We ran rev-vdW-DF2 on Re3WS4Se4 in R3m (remark: doubtful: it includes the strain energy of another functional's geometry) and found that its enthalpy of formation is -0.40 eV/atom. We ran DFT-LDA on the (11-20) facet of CuPt-ordered In0.5Ga0.5P in No. 160 (6.1 Å thick film) and found that its valence band maximum below the vacuum level is 5.54 eV. When the neutral Ta vacancy (V_Ta) (6-fold site) in trigonal TaMoN2 in No. 143 (pure-element reservoirs, 36-atom supercell) is calculated with r²SCAN, the defect formation energy is 1.03 eV. We ran r²SCAN on a 2D sheet of monoclinic ordered Sn0.5Ge0.5Bi2Te4 in No. 12 (2L) and found that its electron affinity is 4.23 eV. We ran PBE+D3(BJ) on trigonal TiSn2S6 in No. 164 and found that its lattice parameter a is 3.581 Å and its unit cell dimension c is 17.19 Å. When a B dopant on a C site (B_C) in rhombohedral ordered Hf0.5Zr0.5C in No. 166 (1 in every 14 substituted) is calculated with MACE-MPA-0 (machine-learned potential), the ΔE_sub is 1.37 eV. When a neutral Au vacancy in AuZn in P63/mmc (32-atom cell, Au-rich) is calculated with PET-OMAD-S (machine-learned potential), the defect formation energy is 1.27 eV. When a (11-20) surface slab of ordered Hg0.5Cd0.5Se (approx. thickness 9 Å, S instead of the outermost Se) is calculated with HSE03, the computed band gap E_g is 1.74 eV. When orthorhombic ordered CsPbCl1.5Br1.5 in No. 38 is calculated with GGA-PBE, the atomic volume is 39.1 Å^3/atom. We ran GGA-PBE on tetragonal MgH2 and found that its enthalpy of formation is -0.18 eV/atom. As measured, MgH2 (P42/mnm) has a formation enthalpy of -74.5 kJ/mol, or -0.257 eV/atom (rutile type, 298 K). We ran DFT-LDA on the (0 0 1) facet of orthorhombic NbIrSi in No. 62 (3.6 Å thick film) and found that its work function φ is 4.34 eV. When tetragonal Mg5ZnO6 in No. 115 is calculated with DFT-LDA (remark: doubtful: it includes the strain energy of another functional's geometry), the mixing energy relative to MgO and ZnO in the Pm-3n structure is -2.951 meV per atom.